crystal, case, theory, remark, "O 1s binding energy shift in the initial-state approximation, relative to the O mean in the pristine film [eV]", change in the atom's initial-state O 1s binding energy on introducing the defect [eV]
amorphous Ga-Zn-O with Ga:Zn = 1:1, "O atom (bonded to 2 Ga and 1 Zn; 2.94 Å from the defect) at an O vacancy holding one H (charge -1; as H on metal; the missing O was bonded to 1 Ga and 3 Zn; nearest metals Zn at 1.7 Å, Zn at 1.9 Å, Ga at 2.2 Å, Zn at 2.6 Å and Ga at 3.2 Å)", r²SCAN, "not checked against measurements; a learned potential made the glass; metals trap two of the electrons; without the cell's charged background, about 0.2 eV higher per unit of positive charge; with the core hole its sign may differ", -0.47, -0.15
amorphous In-Ga-Zn-O (In:Ga:Zn = 2:1:3), "O atom (bonded to 4 Zn; 2.91 Å from the defect) at an O vacancy (charge 0; the missing O was bonded to 1 In, 1 Ga and 2 Zn; nearest metals Zn at 1.6 Å, Zn at 1.6 Å, In at 2.0 Å, Ga at 2.3 Å and Zn at 3.3 Å)", r²SCAN, not checked against measurements; a learned potential made the glass; with the core hole its sign may differ, 0.06, 0.27
amorphous Ga-Zn-O with Ga:Zn = 1:2, "O atom (bonded to 1 Ga and 2 Zn; to 1 Ga and 3 Zn without the defect; 3.46 Å from the defect) at an O vacancy holding two H (charge 0; as two H on metals; the missing O was bonded to 1 Ga and 3 Zn; nearest metals Zn at 2.0 Å, Ga at 2.2 Å, Zn at 2.3 Å, Zn at 2.3 Å and Ga at 3.3 Å)", r²SCAN, not checked against measurements; a learned potential made the glass; with the core hole its sign may differ, 0.04, -0.23
amorphous In-Ga-Zn-O (In:Ga:Zn = 3:1:1), "O atom (bonded to 2 In and 2 Zn; 2.56 Å from the defect) at interstitial H (charge +1; as a hydroxyl; nearest metals Zn at 2.3 Å, Zn at 2.5 Å, In at 2.6 Å, In at 2.8 Å and In at 2.8 Å)", r²SCAN, "not checked against measurements; a learned potential made the glass; includes a lasting rearrangement of the glass; without the cell's charged background, about 0.2 eV higher per unit of positive charge; with the core hole its sign may differ", 0.03, -0.21